formula & space group & case & functional & remark & result \\
\hline
(11-20)-oriented LuAuGe surface & P63mc, #186 & slab thickness = 6.5 Å & DFT (PBE) & - & calculated bandgap 0.00 eV \\
(11-20)-oriented MgAl7 surface & R-3m, #166 & slab thickness = 4.3 Å & DFT (PBEsol) & - & γ_surf 1.05 J/m^2 \\
Hg2ZnTeS2 & Imm2, #44 & - & hybrid DFT (HSE06) & - & calculated smallest valence-to-conduction band gap at the same k-point 0.727 eV \\
WMoSe2Te2 & P3m1, #156 & Bi on the Se site (Bi_Se) (site 1 of 4), 1 out of 16 & r2SCAN+rVV10 & - & substitutional energy 2.40 eV \\
Sr3Ca2O5 & C2/m, #12 & - & DFT-LDA & - & minimum optical phonon frequency ω_min at the Γ point (imaginary modes negative) 117.2 1/cm \\
HfPtSi2 & Pmc21 & (010) surface, 20.4 Å film & DFT (r2SCAN) & doubtful: it includes the strain energy of another functional's geometry & γ_surf 2.63 J/m^2 \\
Ge2S3Se & - & As on the Se site (As_Se) in a sheet, 1 out of 6 & DFT (PBEsol) & - & a-axis lattice constant 3.362 Å; lattice constant b 6.023 Å; vertical distance between the top and bottom atoms 3.259 Å; average nearest-neighbor distance at the 3-coordinate dopant site 2.654 Å; relative variation of the area per atom -1.014 % \\
GeSiO4 & P-421m, #113 & - & HSE06@PBE & - & calculated widest gap in the density of states around EF 4.963 eV; calculated energy gap between occupied and unoccupied states 4.963 eV \\